Computed values

formula, symmetry, theory, result
AuZrSb₂, Amm2, r2SCAN, average Zr Bader charge 1.54 e; average Au Bader charge -0.82 e; average Sb Bader charge -0.36 e
Zr₄ScN, C2/c, r2SCAN, average Sc Bader charge 1.13 e; average Zr Bader charge 0.21 e; average N Bader charge -1.99 e
La8P3OTe4, R-3m, r2SCAN+rVV10, average La Bader charge 1.56 e; average P Bader charge -1.90 e; average O Bader charge -1.49 e; average Te Bader charge -1.32 e
UPt₃Rb₂S₆, Fmmm, r2SCAN, average Rb Bader charge 0.86 e; average Pt Bader charge 0.15 e; average U Bader charge 2.09 e; average S Bader charge -0.71 e
Pb2(CO3)F2, Pbcn, r2SCAN, average Pb Bader charge 1.57 e; average C Bader charge 2.33 e; average O Bader charge -1.29 e; average F Bader charge -0.80 e
La2Pd4CuAs3, P-4m2, r2SCAN, average La Bader charge 1.64 e; average Pd Bader charge -0.48 e; average Cu Bader charge 0.03 e; average As Bader charge -0.46 e
Sn₂RuY₅, Pnma, r2SCAN, average Y Bader charge 1.44 e; average Ru Bader charge -2.78 e; average Sn Bader charge -2.21 e
Rh₃FeLa₂As₄, P4̄m2, r2SCAN, average La Bader charge 1.59 e; average Fe Bader charge 0.45 e; average Rh Bader charge -0.57 e; average As Bader charge -0.48 e
FeMnNbTi, P4mm, r2SCAN, average Ti Bader charge 1.24 e; average Nb Bader charge 0.73 e; average Mn Bader charge -0.92 e; average Fe Bader charge -1.05 e
IrCaB, P6̄m2, r2SCAN, average Ca Bader charge 1.39 e; average Ir Bader charge -1.43 e; average B Bader charge 0.04 e
ZnPdRhZr, F4̄3m, r2SCAN, average Zr Bader charge 1.73 e; average Rh Bader charge -1.07 e; average Pd Bader charge -0.87 e; average Zn Bader charge 0.21 e
AgCeNSe, P4/nmm, r2SCAN, average Ag Bader charge 0.26 e; average Ce Bader charge 2.02 e; average N Bader charge -1.41 e; average Se Bader charge -0.87 e
PuCoBaO₅, C2/c, r2SCAN+U, average Ba Bader charge 1.63 e; average Co Bader charge 1.39 e; average Pu Bader charge 2.68 e; average O Bader charge -1.14 e
Y3Te2, R-3m, r2SCAN+rVV10, average Y Bader charge 1.03 e; average Te Bader charge -1.55 e
PdRh₃Sc₄, R3̄m, r2SCAN, average Sc Bader charge 1.58 e; average Rh Bader charge -1.63 e; average Pd Bader charge -1.42 e
calcioaravaipaite (AlPbCa₂F₉), -, r2SCAN+rVV10, average Ca Bader charge 1.69 e; average Pb Bader charge 1.66 e; average Al Bader charge 2.63 e; average F Bader charge -0.85 e
InAu₄Pd, C2/m, r2SCAN, average Pd Bader charge -0.06 e; average Au Bader charge -0.22 e; average In Bader charge 0.95 e
AlAg₂, Pnma, r2SCAN, average Ag Bader charge -0.50 e; average Al Bader charge 1.00 e
CaY2S4, Cmcm, r2SCAN, average Ca Bader charge 1.56 e; average Y Bader charge 2.04 e; average S Bader charge -1.41 e
Ga₄CrV₄, I4/mmm, r2SCAN, average V Bader charge 0.44 e; average Cr Bader charge 0.31 e; average Ga Bader charge -0.51 e
GaYLaSi, Amm2, r2SCAN, average La Bader charge 1.23 e; average Y Bader charge 1.53 e; average Ga Bader charge -1.16 e; average Si Bader charge -1.61 e
Ce2AuSi3, P-6m2, r2SCAN, average Ce Bader charge 1.51 e; average Au Bader charge -1.57 e; average Si Bader charge -0.49 e
Sr₃Ge₅, P6̄2m, r2SCAN, average Sr Bader charge 1.37 e; average Ge Bader charge -0.82 e
Sn₂Ga₂Mg₅, Cmce, r2SCAN, average Mg Bader charge 1.49 e; average Ga Bader charge -2.27 e; average Sn Bader charge -1.46 e